Computed values

A sheet of NbSe2 was studied in r2SCAN+rVV10, where its electronic density of states near the Fermi level (within about 0.2 eV) equals 0.917 states/eV per atom.
Si3GeSn2 (Imm2) (uniaxial [010] strain of -1.5%) was studied in GGA-PBEsol, where its mean atomic volume equals 25 Å³ per atom.
Ta5HfC6 (P-3m1) was studied in PET-OMAD-S (machine-learned potential) (remark: without LO-TO splitting), where its highest-frequency Γ mode without LO–TO splitting equals 700 1/cm.
w-boron nitride (P6_3mc) (uniaxial [0001] strain of +2%) was studied in PET-MAD-S 1.6+D3(BJ) (machine-learned potential), where its E(ε) − E(0) equals 7.316 meV atom⁻¹ and its uniaxial stress σ (positive in tension) equals 19.40 GPa.